First-principles data

Compound	Space group	Functional	Remark	Pugh ratio (K/G)	Longitudinal acoustic velocity [km s⁻¹]	vt [km s⁻¹]	Mean sound velocity vm [km s⁻¹]	θ_Debye [K]	Minimum lattice thermal conductivity [W/(m K)]
tetragonal MgPd3	I4/mmm	r²SCAN	metallic, and in good metals electrons carry most of the heat	3.05	4.68	2.24	2.51	302	0.83
monoclinic Ca2ZnSbAs	P21/m	r2SCAN+rVV10	-	2.26	3.75	1.98	2.21	219	0.47
ScHfZn6	Amm2	r²SCAN	metallic, and in good metals electrons carry most of the heat	2.39	4.43	2.30	2.57	305	0.79
monoclinic Rh2Pt2Cu	C2/m	r²SCAN	metallic, and in good metals electrons carry most of the heat	2.64	4.93	2.47	2.78	343	0.95